DFT results

DFT (PBEsol) gives Cd2Mg2SeTe3 (R3m) a θD from the mean sound velocity of 173.4 K. r2SCAN meta-GGA predicts that Ca4CoCuAg2N2 (I4/mmm) (remark: doubtful: two programs disagree under PBEsol) has a length of lattice vector c of 7.337 Å. DFT (PBEsol) gives rhombohedral W2TaN3 (R32) a formation energy per atom of -0.64 eV per atom. r2SCAN meta-GGA predicts that trigonal WVCN (P3m1) has a (ρλ)_ab of 39.61 10⁻¹⁶ Ω m² and a c-axis resistivity scaling figure of merit (ρ0λ) of 42.97 10⁻¹⁶ Ω m². HSE06 hybrid DFT gives AgNa2YCl6 (R3) a computed energy band gap of 5.29 eV. r2SCAN meta-GGA gives TiTa4 (R-3m) (-2.4% biaxial strain in the (0001) plane) a unit-cell parameter a of 4.549 Å, a length of lattice vector c of 14.56 Å, a mass density of 14.73 g/cc, an avg. NN distance rNN of 2.796 Å, a minimum first-shell coordination distance d_min of Ta of 2.793 Å and a distance from Ta to its farthest first-shell neighbor of 2.956 Å. TASK predicts that tetragonal beryllium selenide (P42/mnm) (uniaxially strained by +1% along [001]) has a computed direct band gap of 4.634 eV. Experiment gives unstrained BeSe (zincblende, F-43m) a smallest direct gap of 5.5 eV (direct gap at zone centre). HISS predicts that monoclinic Ga2PdRh3 (P2/m) has a volume of 13.6 Å³/atom. r2SCAN meta-GGA predicts that orthorhombic AgSr2 (Pnnm) (at 2 GPa) has a DOS within ~0.2 eV of EF of 0.689 states/eV per atom. MACE-MPA-0 (machine-learned potential) predicts that BaNiGa (P63/mmc) (remark: without LO-TO splitting) has a highest phonon wavenumber at q = 0 (without LO–TO splitting) of 169 cm⁻¹. HISS gives tetragonal CoTi2 (I4/mmm) (at 4 GPa) a magnetization M of 0.15 μ_B/atom. HSE06+BSE gives Cs3Cl2Br (P-3m1) an electron–hole binding energy of the lowest direct excitonic state of 1.006 eV, a lowest dipole-allowed exciton energy of 4.665 eV and a BSE refractive index at 589 nm of 1.735. r2SCAN meta-GGA gives monoclinic Pd8V3Nb (C2/m) (keeping the Ta3NbPd8 lattice) a magnetization M of 0.41 μ_B/atom. DFT (PBEsol) predicts that monoclinic BiCaS2Cl (C2/m) has a direction-averaged hole mass mh (harmonic mean) of 1.918 m_e, an isotropic shear modulus μ (Hill approximation) of 17.67 GPa, a modulus of elasticity (Hill average) of 44.92 GPa, a Hill-averaged Poisson ratio of 0.271 and a speed of sound (longitudinal, polycrystalline) of 3.536 km s⁻¹. GFN1-xTB (tight binding) predicts that monoclinic ordered Sn0.4Si0.3Ge0.3 (Cm) has a frequency of the highest optical mode at Γ in the computed cell of 382.3 cm⁻¹ and an energy of mixing ΔE_mix (reference states: Sn2Si3 and Sn2Ge3, both in space group C2/m) of -64.61 meV/atom. r2SCAN+SOC gives hexagonal LuCaNaH6 (P-6) a CBM effective mass of 1.02 m_e.